{"compound": "(11-2)-oriented monoclinic La3InO6 surface", "space_group": "P21/c", "method": "r²SCAN", "specific surface energy [J m⁻²]": 0.93}
{"compound": "Ti3WC4", "space_group": "Cmmm", "system": "(021) surface", "method": "r²SCAN", "specific surface energy [J m⁻²]": 1.58}
{"compound": "Mg4ZnS5", "space_group": "P2/m", "system": "(11-4) surface", "method": "r2SCAN+rVV10", "specific surface energy [J m⁻²]": 0.67}
{"compound": "(100)-oriented triclinic Bi6Ti4O17 surface", "space_group": "P1", "method": "r²SCAN", "specific surface energy [J m⁻²]": 0.86}
{"compound": "(102)-oriented orthorhombic Mg2Ni2Ta2O9 surface", "space_group": "Pbcn", "method": "r2SCAN+U", "specific surface energy [J m⁻²]": 1.45}
{"compound": "(211)-oriented tetragonal K2Na13 surface", "space_group": "P42/mnm", "method": "r²SCAN", "specific surface energy [J m⁻²]": 0.20}
{"compound": "(112)-oriented tetragonal Zr4NiGe surface", "space_group": "I422", "system": "without spin polarization", "method": "GGA-PBEsol", "specific surface energy [J m⁻²]": 1.92}
{"compound": "(11-20)-oriented rhombohedral Fe9Zn surface", "space_group": "R-3m", "method": "r²SCAN", "specific surface energy [J m⁻²]": 2.32}
{"compound": "(01-12)-oriented trigonal Cu4ScSe4 surface", "space_group": "P-3m1", "method": "r²SCAN", "specific surface energy [J m⁻²]": 0.20}
{"compound": "YHf2ZrN4", "space_group": "R-3m", "system": "(01-18) surface", "method": "r²SCAN", "specific surface energy [J m⁻²]": 1.53}
{"compound": "(100)-oriented monoclinic Be2GaSi2N5 surface", "space_group": "Cc", "method": "r²SCAN", "remark": "may be polar", "specific surface energy [J m⁻²]": 2.68}
{"compound": "(100)-oriented tetragonal PtTlPb surface", "space_group": "P4/nmm", "method": "r2SCAN+rVV10", "specific surface energy [J m⁻²]": 0.77}